First-principles data

r²SCAN gives Zn4Pd3Sc2 [C2/m] a N_3d(EF) of Sc in states/(eV·Sc atom) of 0.53, a N_4d(EF) of Pd in states/(eV·Pd atom) of 0.13 and a N_3d(EF) of Zn in states/(eV·Zn atom) of 0.005.
r²SCAN+rVV10 gives SnInCdCl5 [C2/c] a mean atoms-in-molecules (AIM) basin volume for Cd of 20.1 Å3, a mean atoms-in-molecules (AIM) basin volume for In of 32.3 Å3, a mean atoms-in-molecules (AIM) basin volume for Sn of 22.5 Å3 and a mean atoms-in-molecules (AIM) basin volume for Cl of 33.7 Å3.